Simulation summary

1. Li4RhGe (Immm): DFT-r2SCAN volume 14 Å³/atom
2. YNiO₃ (#14): r²SCAN+U volume 11 Å³/atom